When Dion–Jacobson Ca2NaNb4O13Rb is calculated with r2SCAN + SOC, the spin splitting ΔEVB is 0.00 meV, the valence-band spin-splitting strength αv is 0.00 eV Å, the CB spin splitting is 0.00 meV and the spin-splitting coefficient α for conduction electrons is 0.00 eV Å. When Li2Hf(OH)6 in R-3 is calculated with r2SCAN + SOC, the spin splitting ΔEVB is 0.00 meV, the valence-band spin-splitting strength αv is 0.00 eV Å, the CB spin splitting is 0.00 meV and the spin-splitting coefficient α for conduction electrons is 0.00 eV Å. We ran r2SCAN + SOC on AgTeTl in Pnma and found that its spin splitting ΔEVB is 0.00 meV, its valence-band spin-splitting strength αv is 0.00 eV Å, its CB spin splitting is 0.00 meV and its spin-splitting coefficient α for conduction electrons is 0.00 eV Å. When Th3As2N2 in C2/m is calculated with r2SCAN + SOC, the spin splitting ΔEVB is 0.00 meV, the valence-band spin-splitting strength αv is 0.00 eV Å, the CB spin splitting is 0.00 meV and the spin-splitting coefficient α for conduction electrons is 0.00 eV Å. When O12P4Sn in C2/c is calculated with r2SCAN + SOC, the spin splitting ΔEVB is 0.00 meV, the valence-band spin-splitting strength αv is 0.00 eV Å, the CB spin splitting is 0.00 meV and the spin-splitting coefficient α for conduction electrons is 0.00 eV Å. When F6K2Ni in Fm-3m is calculated with r2SCAN + SOC, the spin splitting ΔEVB is 0.00 meV, the valence-band spin-splitting strength αv is 0.00 eV Å, the CB spin splitting is 0.00 meV and the spin-splitting coefficient α for conduction electrons is 0.00 eV Å. We ran r2SCAN + SOC on RbSrPSe4 in P21/m and found that its spin splitting ΔEVB is 0.00 meV, its valence-band spin-splitting strength αv is 0.00 eV Å, its CB spin splitting is 0.00 meV and its spin-splitting coefficient α for conduction electrons is 0.00 eV Å. We ran r2SCAN + SOC on VAsO4 in Pnna and found that its spin splitting ΔEVB is 0.00 meV, its valence-band spin-splitting strength αv is 0.00 eV Å, its CB spin splitting is 0.00 meV and its spin-splitting coefficient α for conduction electrons is 0.00 eV Å. We ran r2SCAN + SOC on BaCaN3Ta in Cmcm and found that its spin splitting ΔEVB is 0.00 meV, its valence-band spin-splitting strength αv is 0.00 eV Å, its CB spin splitting is 0.00 meV and its spin-splitting coefficient α for conduction electrons is 0.00 eV Å. When KMgS3Sc in P21/m is calculated with r2SCAN + SOC, the spin splitting ΔEVB is 0.00 meV, the valence-band spin-splitting strength αv is 0.00 eV Å, the CB spin splitting is 0.00 meV and the spin-splitting coefficient α for conduction electrons is 0.00 eV Å. We ran r2SCAN + SOC on C32H37BrO5 in P1 and found that its spin splitting ΔEVB is 0.00 meV and its CB spin splitting is 0.00 meV. We ran r2SCAN + SOC on Ag3Bi2K3 in R-3m and found that its spin splitting ΔEVB is 0.00 meV, its valence-band spin-splitting strength αv is 0.00 eV Å, its CB spin splitting is 0.00 meV and its spin-splitting coefficient α for conduction electrons is 0.00 eV Å. We ran r2SCAN + SOC on Hf2Pt2InBi in I-42d and found that its spin splitting ΔEVB is 15 meV, its valence-band spin-splitting strength αv is 0.12 eV Å, its CB spin splitting is 34 meV and its spin-splitting coefficient α for conduction electrons is 0.46 eV Å. We ran r2SCAN + SOC on C2HO2Cl3 in P21/c and found that its spin splitting ΔEVB is 0.00 meV, its valence-band spin-splitting strength αv is 0.00 eV Å, its CB spin splitting is 0.00 meV and its spin-splitting coefficient α for conduction electrons is 0.00 eV Å. When Be4B6O12Se in I-43m is calculated with r2SCAN + SOC, the spin splitting ΔEVB is 0.00 meV and the CB spin splitting is 0.00 meV. When CsAcMo2O8 in P-3m1 is calculated with r2SCAN + SOC, the spin splitting ΔEVB is 0.00 meV, the valence-band spin-splitting strength αv is 0.00 eV Å, the CB spin splitting is 0.00 meV and the spin-splitting coefficient α for conduction electrons is 0.00 eV Å. We ran r2SCAN + SOC on BeS in R3m and found that its spin splitting ΔEVB is 0.00 meV and its CB spin splitting is 0.00 meV. We ran r2SCAN + SOC on Rb2ZrO3 in Cmcm and found that its spin splitting ΔEVB is 0.00 meV, its valence-band spin-splitting strength αv is 0.00 eV Å, its CB spin splitting is 0.00 meV and its spin-splitting coefficient α for conduction electrons is 0.00 eV Å. When AgCl6Cs2Y in Fm-3m is calculated with r2SCAN + SOC, the spin splitting ΔEVB is 0.00 meV, the valence-band spin-splitting strength αv is 0.00 eV Å, the CB spin splitting is 0.00 meV and the spin-splitting coefficient α for conduction electrons is 0.00 eV Å. We ran r2SCAN + SOC on Cs2SSiTe2 in C2/m and found that its spin splitting ΔEVB is 0.00 meV, its valence-band spin-splitting strength αv is 0.00 eV Å, its CB spin splitting is 0.00 meV and its spin-splitting coefficient α for conduction electrons is 0.00 eV Å. When HfAt2O7 in Cmcm is calculated with r2SCAN + SOC, the spin splitting ΔEVB is 0.00 meV, the valence-band spin-splitting strength αv is 0.00 eV Å, the CB spin splitting is 0.00 meV and the spin-splitting coefficient α for conduction electrons is 0.00 eV Å. When Ag3Br8CdK3 in R-3m is calculated with r2SCAN + SOC, the spin splitting ΔEVB is 0.00 meV, the valence-band spin-splitting strength αv is 0.00 eV Å, the CB spin splitting is 0.00 meV and the spin-splitting coefficient α for conduction electrons is 0.00 eV Å. We ran r2SCAN + SOC on AsBCaF10 in Pnma and found that its spin splitting ΔEVB is 0.00 meV, its valence-band spin-splitting strength αv is 0.00 eV Å, its CB spin splitting is 0.00 meV and its spin-splitting coefficient α for conduction electrons is 0.00 eV Å. When IO8PaSc2 in Cmmm is calculated with r2SCAN + SOC, the spin splitting ΔEVB is 0.00 meV, the valence-band spin-splitting strength αv is 0.00 eV Å, the CB spin splitting is 0.00 meV and the spin-splitting coefficient α for conduction electrons is 0.00 eV Å. We ran r2SCAN + SOC on Bi12O20Sn in I23 and found that its spin splitting ΔEVB is 2 meV and its CB spin splitting is 150 meV. We ran r2SCAN + SOC on C18H16 in P21/c and found that its spin splitting ΔEVB is 0.00 meV, its valence-band spin-splitting strength αv is 0.00 eV Å, its CB spin splitting is 0.00 meV and its spin-splitting coefficient α for conduction electrons is 0.00 eV Å. We ran r2SCAN + SOC on Cd2(C4O4)(OH)2 in Pbca and found that its spin splitting ΔEVB is 0.00 meV, its valence-band spin-splitting strength αv is 0.00 eV Å, its CB spin splitting is 0.00 meV and its spin-splitting coefficient α for conduction electrons is 0.00 eV Å. When As2O6Tl in P-31m is calculated with r2SCAN + SOC, the spin splitting ΔEVB is 0.00 meV, the valence-band spin-splitting strength αv is 0.00 eV Å, the CB spin splitting is 0.00 meV and the spin-splitting coefficient α for conduction electrons is 0.00 eV Å. We ran r2SCAN + SOC on KNa4O5Sb in C2/m and found that its spin splitting ΔEVB is 0.00 meV, its valence-band spin-splitting strength αv is 0.00 eV Å, its CB spin splitting is 0.00 meV and its spin-splitting coefficient α for conduction electrons is 0.00 eV Å. When C10H24BrN2NaO5 in C2 is calculated with r2SCAN + SOC, the spin splitting ΔEVB is 7 meV and the CB spin splitting is 0.00 meV. We ran r2SCAN + SOC on Cu2PdCl4 in I4/m and found that its spin splitting ΔEVB is 0.00 meV, its valence-band spin-splitting strength αv is 0.00 eV Å, its CB spin splitting is 0.00 meV and its spin-splitting coefficient α for conduction electrons is 0.00 eV Å. We ran r2SCAN + SOC on AuNa5O2Se in P4/mmm and found that its spin splitting ΔEVB is 0.00 meV, its valence-band spin-splitting strength αv is 0.00 eV Å, its CB spin splitting is 0.00 meV and its spin-splitting coefficient α for conduction electrons is 0.00 eV Å.